With r2SCAN meta-GGA, we obtain for the neutral Ga vacancy in orthorhombic YCu3Ga2 (Cmmm) (36-atom simulation cell) a density of states N(E) averaged over approximately E_F ± 0.4 eV of 0.387 states/eV per atom.